Simulation summary

Task: estimate the vdW-DF-C09 result for Hf<sub>3</sub>Zr<sub>2</sub>N<sub>4</sub> in C2/m, #12.
Answer: electronic density of states near the Fermi level (within about 0.2 eV) 0.370 states/eV per atom

Q: What does BEEF-vdW give for Ca<sub>3</sub>Zn<sub>4</sub> in Immm, #71?
A: The electronic density of states near the Fermi level (within about 0.4 eV) is 0.707 states/eV per atom.

Task: estimate the DFT-r2SCAN result for Fe<sub>V</sub> (site 2 of 2) in V<sub>2</sub>Ir<sub>3</sub>Pt<sub>3</sub> in P-6m2, #187 (sublattice concentration 1/6) (remark: doubtful: the cells may be in different spin or electronic states, so their differences needn't come from the stated change).
Answer: substitution energy 1.30 eV

Q: What does BLYP give for a thin film exposing the (010) face of CaIr<sub>2</sub>B<sub>2</sub> (approximately 9 Å thick, with Sr on the outermost Ca sites)?
A: The work function φ is 3.13 eV.

Q: What does DFT (LDA) give for Ge<sub>As</sub> (next to 1 As and 3 Re) in Re<sub>3</sub>As<sub>7</sub> in Im-3m, #229 (sublattice concentration 1/28) (remark: doubtful: it includes the strain energy of another functional's geometry)?
A: The substitution energy is -0.62 eV.

Task: estimate the SCAN+rVV10 result for RbNaCdO<sub>2</sub> in C2/c, #15.
Answer: formation energy per atom -1.38 eV per atom

Q: What does r2SCAN+rVV10 give for a 2D form of Hf<sub>2</sub>VSnSe<sub>8</sub> in P2/m, #10 (1L) (remark: not the ground state; doubtful: the cells may differ in a second way, such as a distortion that only some of them made, so their differences needn't come from the stated change)?
A: The theoretical band-gap energy is 0.00 eV.

Task: estimate the DFT-PBEsol result for IrNi<sub>5</sub> in Cm, #8.
Answer: K<sub>0</sub> 248 GPa

Q: What does DFT-r2SCAN give for the (001) MgTiZn surface in P4/nmm, #129 (film thickness 10.3 Å)?
A: The work function φ is 3.72 eV.

Q: What does rVV10 give for InAlS<sub>3</sub> in Cmc2<sub>1</sub>, #36?
A: The CBM effective mass is 0.24 m_0.

Q: What does r2SCAN+D4 give for the (110) Al<sub>2</sub>SiS surface in I-42d, #122 (film thickness 7.8 Å)?
A: The E<sub>vac</sub> − E<sub>VBM</sub> is 5.24 eV.

Task: estimate the DFT-r2SCAN result for the (110) CoPtCu<sub>2</sub> surface in P4mm, #99 (film thickness 5.6 Å).
Answer: net magnetic moment μ 0.58 μ_B/atom

Task: estimate the DFT-r2SCAN result for the (10-10) Zr<sub>3</sub>CoNi<sub>2</sub>Al<sub>3</sub> surface in P-62m, #189 (film thickness 17.6 Å).
Answer: work function φ 3.73 eV

Q: What does DFT-PBEsol give for RbScTl<sub>2</sub>Cl<sub>6</sub> in R3, #146?
A: The unit-cell edge length a is 7.606 Å and the lattice parameter c is 19.07 Å.

Q: What does DFT-HSE06 give for the (110) SnPtGe surface in F-43m, #216 (film thickness 11.0 Å) (remark: doubtful: it includes the strain energy of another functional's geometry)?
A: The γ<sub>surf</sub> is 0.72 J m⁻².

Q: What does DFT-HSE06 give for ordered Mg<sub>0.5</sub>Zn<sub>0.5</sub>Se in Pmn2<sub>1</sub>, #31?
A: The formation energy per atom is -1.13 eV per atom.